Calculated properties

rhombohedral In₃GaPAs₃ (R3m, rhombohedral); DFT (LDA) (remark: doubtful: it includes the strain energy of another functional's geometry); energy of formation: -0.21 eV/atom
BeZn3SeTe3 (R3m); PET-MAD-S 1.6+D3(BJ) (machine-learned potential); elastic constant C44: 26.29 GPa; Poisson's ratio (Hill average): 0.282; longitudinal speed of sound in a polycrystal: 4.043 km/s; transverse speed of sound in a polycrystal: 2.229 km/s; elastic Debye temperature: 252.1 K
tetragonal V₆WPt (I4/mmm, tetragonal); MACE-MPA-0 (machine-learned potential); volume: 14.0 Å³/atom
tetragonal TiTaIn₂ (P4/mmm, tetragonal); DFT-HSE06; lowest optical phonon at the zone centre (negative if imaginary): 89.61 cm⁻¹
MgCdZn2O4 (P3m1); WC; calculated band gap: 0.41 eV
MgCd5Te6 (Pm); DFT-r2SCAN; highest zone-centre vibration of the computed cell: 250.1 cm⁻¹; energy of mixing from MgTe and CdTe in the R3m structure: 1.033 meV/atom
monoclinic CdI₂Cl (C2, monoclinic); DFT-r2SCAN (remark: doubtful: it relaxed to a cell whose proportions differ from the given one's by over 8%); energy of formation: -0.75 eV/atom
rhombohedral Rb₃LuBr₆ (R3̄, rhombohedral); DFT-r2SCAN (remark: doubtful); hole mass (harmonic mean over directions): 1.319 m_e
monoclinic Re₂MoS₅Se (Cm, monoclinic); SCAN+rVV10; volume: 18.5 Å³/atom
rhombohedral NiPtF₆ (R3̄, rhombohedral), -1.5% biaxial strain in the (10-10) plane; PBEsol+SOC; largest spin moment on one atom: 1.618 μB; largest orbital moment on one atom, in size: 0.123 μB
Mg5SSeTe3 (R3m), +0.8% uniaxial strain along [0001]; DFT-PBEsol (remark: without LO-TO splitting); top optical phonon: 361 cm-1
Al5As2Sb3 (I-4m2), +2% biaxial strain in the (001) plane; DFT-r2SCAN; lattice constant a: 4.316 Å; lattice constant c: 29.30 Å; density: 3.955 g/cm³; mean distance to the nearest neighbour: 2.585 Å; shortest distance from As to its first shell of neighbours: 2.533 Å; longest distance from As to its first shell of neighbours: 2.534 Å